DFT results

Formula & Symmetry & Method & Bulk modulus [GPa] \\
\hline
Ti$_4$AlGe & No. 97 & DFT-HSE06 & 135 \\